Calculated properties

| formula | system | theory | remark | result |
|---|---|---|---|---|
| initially bare Cu(100), after adsorbing 1.0 N per nm² | reaction 1/2 N2(g) → N(surface), 1.01 nm² cell | r2SCAN+rVV10 | this method missed its lab check | mean reaction energy (from zero up to this coverage) 0.18 eV |
| initially clean Al(111) after adsorption of 7.3 I atoms per nm² | reaction 1/2 I2(g) → I(surface), 0.83 nm² cell | r2SCAN+rVV10 | this method missed its lab check; a rebuilt layer, which a real surface needn't reach | mean reaction energy (from zero up to this coverage) -1.39 eV; mean reaction energy (from 4.8 per nm² up to this coverage) -1.26 eV |
| AlN(10-10), with one NH2 on each top Al and one H on each top N, after replacing 1.1 NH2 per nm² by Cl | reaction NH2(surface) + HCl(g) → Cl(surface) + NH3(g), 0.93 nm² cell | rev-vdW-DF2//r2SCAN+rVV10 | not checked against measurements | mean reaction energy (from zero up to this coverage) -0.99 eV |
| fluorinated monoclinic-phase ZrO₂(-111) in a rearranged configuration carrying F, with O atoms replaced at an areal density of 2.3 nm⁻², each by 2 F | reaction O(surface) + F2(g) → 2 F(surface) + 1/2 O2(g), 1.33 nm² cell | r2SCAN+rVV10 | not checked against measurements; a rebuilt layer, which a real surface needn't reach | mean reaction energy (from zero up to this coverage) -4.59 eV |
| Si(100) slab with F surface coverage of 16.9 atoms per square nanometre, built from the bare p(2×2) surface with buckled dimers | reaction HF(g) → F(surface) + 1/2 H2(g), 1.18 nm² cell | RPBE//r2SCAN+rVV10 | r2SCAN+rVV10 missed its lab check on metals; a rebuilt layer, which a real surface needn't reach | mean reaction energy (from zero up to this coverage) -1.23 eV |
| rearranged form of amorphous Al2O3 with OH, after adsorbing 1.8 HCl per nm² | reaction HCl(g) → HCl(surface, split or whole), 1.11 nm² cell | RPBE//r2SCAN+rVV10 | not checked against measurements; a rebuilt layer, which a real surface needn't reach; one patch of a glass that a learned potential made | mean reaction energy (from zero up to this coverage) -0.80 eV; mean reaction energy (from 0.9 per nm² up to this coverage) -0.82 eV |
| initially clean Ru(0001) after adsorption of 15.9 H atoms per nm² | reaction 1/2 H2(g) → H(surface), 0.76 nm² cell | r2SCAN+rVV10 | this method missed its lab check | mean reaction energy (from zero up to this coverage) -0.66 eV; mean reaction energy (from 11.9 per nm² up to this coverage) -0.62 eV |
| F-terminated bixbyite In₂O₃(111) (fluorinated, 3.4 bridging F nm⁻²) with an additional 1.1 HF nm⁻² adsorbed | reaction HF(g) → HF(surface, split or whole), 1.78 nm² cell | rev-vdW-DF2//r2SCAN+rVV10 | not checked against measurements; a rebuilt layer, which a real surface needn't reach | mean reaction energy (from zero up to this coverage) -0.99 eV; mean reaction energy (from 0.6 per nm² up to this coverage) -0.92 eV |
| initially bare monoclinic HfO2(-111), after replacing 6.9 O per nm² by 2 Cl each | reaction O(surface) + 2 HCl(g) → 2 Cl(surface) + H2O(g), 1.31 nm² cell | rev-vdW-DF2//r2SCAN+rVV10 | not checked against measurements; a rebuilt layer, which a real surface needn't reach | mean reaction energy (from zero up to this coverage) -0.67 eV; mean reaction energy (from 5.3 per nm² up to this coverage) 0.27 eV |
| initially bare Ir(100), after adsorbing 10.2 H per nm² | reaction 1/2 H2(g) → H(surface), 1.18 nm² cell | r2SCAN+rVV10 | this method missed its lab check | mean reaction energy (from zero up to this coverage) -0.82 eV; mean reaction energy (from 6.8 per nm² up to this coverage) -0.85 eV |
| reconstruction of the clean β-phase Si₃N₄ (0001) face, with 5.3 N removed per nm² and 3 F put in place of each | reaction N(surface) + 3/2 F2(g) → 3 F(surface) + 1/2 N2(g), 1.50 nm² cell | rev-vdW-DF2//r2SCAN+rVV10 | not checked against measurements; a rebuilt layer, which a real surface needn't reach; its edge-sharing tetrahedra may be unusually reactive | mean reaction energy (from zero up to this coverage) -12.53 eV |
| initially clean Mo(110) after adsorption of 4.8 Cl atoms per nm² | reaction HCl(g) → Cl(surface) + 1/2 H2(g), 0.84 nm² cell | rev-vdW-DF2//r2SCAN+rVV10 | r2SCAN+rVV10 missed its lab check | mean reaction energy (from zero up to this coverage) -2.15 eV |
| α-cristobalite SiO₂(101) slab with 3.7 HF nm⁻² adsorbed on its F-covered face (initially 4.9 F nm⁻²) | reaction HF(g) → HF(surface, split or whole), 1.63 nm² cell | RPBE//r2SCAN+rVV10 | not checked against measurements; a rebuilt layer, which a real surface needn't reach | mean reaction energy (from zero up to this coverage) -0.32 eV; mean reaction energy (from 2.5 per nm² up to this coverage) -0.74 eV |
| GaN(0001) with every outermost Ga singly capped (OH:H₂O = 3:1), after adsorptive uptake of 3.8 HCl nm⁻² | reaction HCl(g) → HCl(surface, split or whole), 1.05 nm² cell | rev-vdW-DF2//r2SCAN+rVV10 | not checked against measurements; a rebuilt layer, which a real surface needn't reach; the polar slab has an unscreened field; the starting surface has a lower form | mean reaction energy (from zero up to this coverage) -1.02 eV; mean reaction energy (from 1.9 per nm² up to this coverage) -0.84 eV |
| initially clean Pt(110) after adsorption of 6.9 Cl atoms per nm² | reaction Cl(g) → Cl(surface), 0.87 nm² cell | rev-vdW-DF2//r2SCAN+rVV10 | r2SCAN+rVV10 missed its lab check; its electronic state is in doubt; r2SCAN+rVV10's magnetism here may be an artefact | mean reaction energy (from zero up to this coverage) -3.16 eV |
| initially bare Ge(100), with buckled dimers (p(2×2)), after adsorbing 1.6 N per nm² | reaction 1/2 N2(g) → N(surface), 1.28 nm² cell | r2SCAN+rVV10 | this method missed its lab check on metals; a rebuilt layer, which a real surface needn't reach | mean reaction energy (from zero up to this coverage) 0.20 eV |
| previously adsorbate-free (110) face of rutile-structure TiO₂ loaded with 2.6 HBr per square nanometer | reaction HBr(g) → HBr(surface, split or whole), 1.15 nm² cell | r2SCAN+rVV10 | not checked against measurements; sensitive to the slab's thickness | mean reaction energy (from zero up to this coverage) -1.44 eV; mean reaction energy (from 1.7 per nm² up to this coverage) -1.21 eV |
| initially bare Si0.5Ge0.5(100), with buckled dimers (p(2×2)), after adsorbing 13.1 F per nm² | reaction HF(g) → F(surface) + 1/2 H2(g), 1.23 nm² cell | HSE06//r2SCAN+rVV10 | r2SCAN+rVV10 missed its lab check on metals; a rebuilt layer, which a real surface needn't reach; one random arrangement of the alloy | mean reaction energy (from zero up to this coverage) -1.36 eV |
| initially bare a-InGaZnO₄ with 1.7 HF adsorbed per nm² | reaction HF(g) → HF(surface, split or whole), 1.16 nm² cell | rev-vdW-DF2//r2SCAN+rVV10 | not checked against measurements; a rebuilt layer, which a real surface needn't reach; one patch of a glass that a learned potential made | mean reaction energy (from zero up to this coverage) -1.61 eV; mean reaction energy (from 0.9 per nm² up to this coverage) -1.57 eV |
| initially bare wurtzite ZnO(10-10) with 8.9 O/nm² each replaced by 2 F | reaction O(surface) + F2(g) → 2 F(surface) + 1/2 O2(g), 1.34 nm² cell | rev-vdW-DF2//r2SCAN+rVV10 | not checked against measurements | mean reaction energy (from zero up to this coverage) -4.27 eV |
| F-covered TiN(100) at a coverage of 1.4 F atoms/nm², starting from the clean surface | reaction HF(g) → F(surface) + 1/2 H2(g), 0.71 nm² cell | RPBE//r2SCAN+rVV10 | not checked against measurements | mean reaction energy (from zero up to this coverage) -1.44 eV |
| 1L-MoS₂ after S → Cl exchange of 11.5 S per nm² | reaction S(surface) + HCl(g) + 1/2 H2(g) → Cl(surface) + H2S(g), 1.40 nm² cell | RPBE//r2SCAN+rVV10 | not checked against measurements | mean reaction energy (from zero up to this coverage) 1.19 eV; mean reaction energy (from 8.6 per nm² up to this coverage) 0.72 eV |